{"formula": "Nb2N", "sg": "P-31m", "case": "Ru on N's site, the lowest of the inequivalent sites, rich limits set by the pure elements or spontaneous vacancies, ignoring other compounds", "xc": "DFT (r2SCAN)", "remark": "not checked against measurements", "solution energy of Ru under Nb-rich conditions, relative to bulk Ru [eV]": 3.80, "solution energy of Ru under N-rich conditions, relative to bulk Ru [eV]": 6.95}